Crystal	Symmetry	Case	Theory	Remark	Formation energy [eV/atom]
rhombohedral BaNiPdZn	R3m, no. 160	-	SevenNet-0 (machine-learned potential)	-	-0.36
V7Rh	I4/mmm	-	r2SCAN+SOC	doubtful: it includes the strain energy of another functional's geometry	-0.22
MgAg2SiS4	I-42m	-	DFT-LDA	doubtful: it includes the strain energy of another functional's geometry	-0.71
RhCoNiAl3	P4mm	-	MACE-MPA-0 (machine-learned potential)	-	-0.78
Nb2Ni7	C2/m	-	HSE06 hybrid DFT	doubtful: it includes the strain energy of another functional's geometry	-0.13
Mn2PdPtTe8	C2/m	-	r2SCAN meta-GGA	doubtful: it includes the strain energy of another functional's geometry	-0.33
SrAgAlGa5	P4mm	-	rMS-RPBEl	-	-0.25
tetragonal AlScZr	I4mm, no. 107	-	HSE06 hybrid DFT	doubtful: it includes the strain energy of another functional's geometry	-0.35
orthorhombic CV$_{3}$	Cmcm, no. 63	-	r2SCAN+rVV10	-	-0.44
tetragonal Ag$_{2}$CdGeS$_{4}$	I$\bar{4}$, no. 82	-	DFT-LDA	doubtful: it includes the strain energy of another functional's geometry	-0.37
orthorhombic AsBi$_{3}$O$_{4}$Se$_{3}$	Amm2, no. 38	-	r2SCAN meta-GGA	-	-0.81
monoclinic Ba$_{2}$InTe$_{4}$	P2$_{1}$/m, no. 11	-	r2SCAN+SOC	-	-1.35
Y2Au2Bi	P4/mbm	-	r2SCAN+D3(BJ)	-	-0.91
orthorhombic Ag$_{2}$HgI$_{2}$Se	Cmc2$_{1}$, no. 36	-	PBEsol+D3(BJ)	doubtful: it includes the strain energy of another functional's geometry	-0.28
monoclinic ordered BiSbSe$_{0.5}$Te$_{2.5}$	P2/m, no. 10	-	rev-vdW-DF2	-	-0.20
trigonal AlSiTa	P3$_{2}$12, no. 153	-	rev-vdW-DF2	doubtful: it includes the strain energy of another functional's geometry	-0.33
orthorhombic GaOSc$_{3}$	Cmcm, no. 63	-	DFT-LDA	doubtful: it includes the strain energy of another functional's geometry	-1.77
orthorhombic CGeSi$_{3}$	Imm2, no. 44	-	rVV10	doubtful: it includes the strain energy of another functional's geometry	0.21
tetragonal Ge$_{2}$MnNiY	I$\bar{4}$m2, no. 119	-	r2SCAN meta-GGA	-	-0.66
monoclinic Ag$_{2}$Cu$_{2}$O$_{6}$Te	C2/m, no. 12	-	DFT (PBEsol)	not the ground state	-0.57
tetragonal CaGa$_{3}$Mg	I$\bar{4}$m2, no. 119	-	DFT-LDA	doubtful: it includes the strain energy of another functional's geometry	-0.41
orthorhombic MgO$_{3}$V	Cmcm, no. 63	-	LAK	doubtful: it includes the strain energy of another functional's geometry	-2.92
ordered InSe$_{0.25}$S$_{0.75}$	-	2D sheet	PET-OMAD-S (machine-learned potential)	-	-0.51
Ba3W2O9	R-3c	-	DFT-LDA	doubtful: it includes the strain energy of another functional's geometry	-3.02
GaAlBi2	R3m	-	rev-vdW-DF2	doubtful: it includes the strain energy of another functional's geometry	0.05
orthorhombic GdRhSi	Pnma, no. 62	-	SevenNet-l3i5 (machine-learned potential)	-	-1.03
tetragonal CaMgP$_{4}$Si$_{2}$	I$\bar{4}$, no. 82	-	HSE06 hybrid DFT	doubtful: it includes the strain energy of another functional's geometry	-0.57
orthorhombic AlIr$_{3}$Rh$_{3}$Ti	Fmmm, no. 69	-	PET-OMAD-S (machine-learned potential)	-	-0.56
trigonal Al$_{2}$O$_{7}$Rb$_{2}$Sb$_{2}$	P$\bar{3}$m1, no. 164	-	DFT (PBEsol)	-	-2.20
trigonal C$_{6}$Cr$_{3}$Mo$_{2}$W	P3m1, no. 156	-	TM	doubtful: it includes the strain energy of another functional's geometry	-0.09
SnGe4S4Te	R3m	-	TM	doubtful: it includes the strain energy of another functional's geometry	-0.24
monoclinic BaIS	C2/m, no. 12	-	WC	doubtful: it includes the strain energy of another functional's geometry	-1.86